Calculated properties

transition-state theory on ωB97M-V//r2SCAN+rVV10 predicts that the reaction O-[C4H12NSi]* + HfCl4 → O-HfCl3* + [C4H12NSi]Cl at a full inhibitor layer of bis(dimethylamino)dimethylsilane (bound by SiMe2(NMe2)2 + H* → SiC4H12N* + C2H7N; 2.1 per nm²) on OH-terminated amorphous SiO2 (4.1 OH nm⁻²) (surface cell area 1.45 nm², p = 10 Pa) (remark: not checked against measurements; from a constrained structure, not a true saddle; one patch of a glass that a learned potential made; other bonds change too; the slab has a lower form; with estimated vibrations) has a log10 of the net rate per site in s⁻¹, ignoring competing reactions (150 °C) of -4.0, a log10 of the net rate per site in s⁻¹, ignoring competing reactions (250 °C) of -1.6 and a log10 of the net rate per site in s⁻¹, ignoring competing reactions (350 °C) of -1.4. transition-state theory on HSE06-D3(BJ)//r2SCAN+rVV10 gives the reaction Mo(CO)6 → Mo(CO)5* + CO on amorphous Si3N4 with 4.3 NH2 and 4.3 NH per nm² (1.16 nm² cell, gas at 10 Pa) (remark: r2SCAN+rVV10 missed its lab check on sticking probabilities; its edge-sharing tetrahedra may be unusually reactive; one patch of a glass that a learned potential made; the slab has a lower form) a log10 of the net rate per site in s⁻¹, ignoring competing reactions (150 °C) of -6.9, a log10 of the net rate per site in s⁻¹, ignoring competing reactions (250 °C) of -5.7, a log10 of the net rate per site in s⁻¹, ignoring competing reactions (350 °C) of -4.8 and a log10 of the net rate per site in s⁻¹, ignoring competing reactions (450 °C) of -4.1. transition-state theory on optB88-vdW//r2SCAN+rVV10 gives the reaction HfCp(NMe2)3 → Hf(C5H5)(NMe2)2* + NMe2* (HfCp(NMe2)3 = (cyclopentadienyl)tris(dimethylamido)hafnium) at a full inhibitor layer of N,N-dimethylaniline (bound by PhNMe2 → C8H10N* + ½ H2; 1.9 per nm²) on Ru(0001) (clean surface) (surface cell area 1.57 nm², p = 10 Pa) (remark: not checked against measurements; from a constrained structure, not a true saddle; the final products' energy is unknown; the inhibitors move aside, over an unknown barrier; with estimated vibrations) a log10 of the net rate per site in s⁻¹, ignoring competing reactions (150 °C) of -33.0, a log10 of the net rate per site in s⁻¹, ignoring competing reactions (250 °C) of -28.1 and a log10 of the net rate per site in s⁻¹, ignoring competing reactions (350 °C) of -24.7. transition-state theory on ωB97M-V//r2SCAN+rVV10 gives the reaction [C2H3O2]* + Hf(MeCp)2Me2 → Me* + [C2H3O2]Hf(MeCp)2Me* (Hf(MeCp)2Me2 = dimethylbis(methylcyclopentadienyl)hafnium) at a full inhibitor layer of acetic acid (bound by AcOH + OH* → C2H3O2* + H2O; 6.7 per nm²) on OH-terminated amorphous HfO2 (6.7 OH nm⁻²) (surface cell area 1.19 nm², p = 10 Pa) (remark: not checked against measurements; from a constrained structure, not a true saddle; one patch of a glass that a learned potential made; other bonds change too; the product can fall back, so it assumes a further step that takes 1 s; with estimated vibrations) a log10 of the net rate per site in s⁻¹, ignoring competing reactions (150 °C) of -25.3, a log10 of the net rate per site in s⁻¹, ignoring competing reactions (250 °C) of -23.6 and a log10 of the net rate per site in s⁻¹, ignoring competing reactions (350 °C) of -22.4. transition-state theory on rev-vdW-DF2//r2SCAN+rVV10 predicts that the reaction Si(OH)(OtBu)3 → C12H27O4Si* + H* (by C-H scission; Si(OH)(OtBu)3 = tris(tert-butoxy)(hydroxy)silane) on bare W(110) (1.13 nm² cell, gas at 10 Pa) (remark: this method missed its lab check on sticking probabilities; assumes that the H is carried off; crowded by its periodic images; the adsorbed molecule has a nearly broken bond; with estimated vibrations) has a log10 of the net rate per site in s⁻¹, ignoring competing reactions (150 °C) of 4.2, a log10 of the net rate per site in s⁻¹, ignoring competing reactions (250 °C) of 4.2, a log10 of the net rate per site in s⁻¹, ignoring competing reactions (350 °C) of 4.1 and a log10 of the net rate per site in s⁻¹, ignoring competing reactions (450 °C) of 3.9. transition-state theory on optB88-vdW//r2SCAN+rVV10 predicts that the reaction C4H10O3P* + H* → C4H10 + HO3P* at a full inhibitor layer of butylphosphonic acid (bound by BuPO3H2 + OH* → PC4H10O3* + H2O; 5.4 per nm²) on amorphous Al2O3 with 7.2 OH per nm² (1.11 nm² cell) (remark: r2SCAN+rVV10 missed its lab check on layers' densities and losses; a higher saddle may lie on the way; one patch of a glass that a learned potential made; other bonds change too; the loss may only thin the layer; the slab has a lower form; with estimated vibrations) has a log10 of the net rate per site in s⁻¹, ignoring competing reactions (150 °C) of -26.3, a log10 of the net rate per site in s⁻¹, ignoring competing reactions (250 °C) of -18.8, a log10 of the net rate per site in s⁻¹, ignoring competing reactions (350 °C) of -13.7 and a log10 of the net rate per site in s⁻¹, ignoring competing reactions (450 °C) of -10.0.